{"formula": "amorphous Si3N4 with 4.3 NH2 and 4.3 NH per nm²", "case": "surface N atom (bonded to 2 H and Si, and to Hf of the adsorbate; 0.1 Å above the adsorbate-free surface's top heavy atom) beside intact adsorbed HfCl4, coverage 0.86 per nm²", "xc": "r²SCAN+rVV10", "remark": "one small patch, and a learned potential made the glass; the surface is metastable, as it has a lower form", "interatomic distance between bonded N and H atoms [Å]": 1.02, "interatomic distance between bonded N and Si atoms [Å]": 1.78, "length of the N-Hf bond to the adsorbed species [Å]": 2.36}